Computed values

We ran r2SCAN+rVV10 on Ba2SrB2S6 (C2/m) and found that its single-crystal elastic constant C44 is 6.8 GPa, its single-crystal elastic constant C55 is 21.4 GPa, its single-crystal elastic constant C66 is 19.3 GPa, its single-crystal elastic constant C15 is 13.5 GPa, its single-crystal elastic constant C25 is -3.1 GPa and its single-crystal elastic constant C35 is -4.0 GPa.

We ran r2SCAN on Sr₃Te₄O₁₁ (#2) and found that its single-crystal elastic constant C11 is 74.2 GPa, its single-crystal elastic constant C12 is 26.8 GPa, its single-crystal elastic constant C13 is 26.3 GPa, its single-crystal elastic constant C22 is 62.6 GPa, its single-crystal elastic constant C23 is 17.5 GPa and its single-crystal elastic constant C33 is 101 GPa.

When Fe3GeC (C2/c) is calculated with r2SCAN, the single-crystal elastic constant C11 is 258 GPa, the single-crystal elastic constant C12 is 118 GPa, the single-crystal elastic constant C13 is 103 GPa, the single-crystal elastic constant C22 is 246 GPa, the single-crystal elastic constant C23 is 98.2 GPa and the single-crystal elastic constant C33 is 237 GPa.

We ran r2SCAN+U on Sr₃MgMn₂O₇ (#25) and found that its single-crystal elastic constant C11 is 195 GPa, its single-crystal elastic constant C12 is 84.5 GPa, its single-crystal elastic constant C13 is 71.2 GPa, its single-crystal elastic constant C22 is 258 GPa, its single-crystal elastic constant C23 is 69.9 GPa and its single-crystal elastic constant C33 is 202 GPa.

When KH₄C₂PO₆ (#4) is calculated with r2SCAN, the single-crystal elastic constant C11 is 24.2 GPa, the single-crystal elastic constant C12 is 11.1 GPa, the single-crystal elastic constant C13 is 17.4 GPa, the single-crystal elastic constant C22 is 49.3 GPa, the single-crystal elastic constant C23 is 10.7 GPa and the single-crystal elastic constant C33 is 46.5 GPa.

When MnIrSi (#62) is calculated with r2SCAN, the single-crystal elastic constant C11 is 249 GPa, the single-crystal elastic constant C12 is 102 GPa, the single-crystal elastic constant C13 is 119 GPa, the single-crystal elastic constant C22 is 287 GPa, the single-crystal elastic constant C23 is 158 GPa and the single-crystal elastic constant C33 is 372 GPa.

When VMnB (#189) is calculated with r2SCAN, the single-crystal elastic constant C11 is 587 GPa, the single-crystal elastic constant C12 is 165 GPa, the single-crystal elastic constant C13 is 172 GPa, the single-crystal elastic constant C33 is 535 GPa and the single-crystal elastic constant C44 is 238 GPa.

When Sc2Mn2Si2C (C2/m) is calculated with r2SCAN, the single-crystal elastic constant C46 is 0.3 GPa.